DFT results

crystal & method & separation work [J m⁻²] & shortest interfacial contact distance [angstrom] & interfacial dipole shift [eV] \\
\hline
Fm-3m BaO(100) on Pnnm CaCl2(010) & r2SCAN+rVV10 & 0.185 & 3.34 & -0.208 \\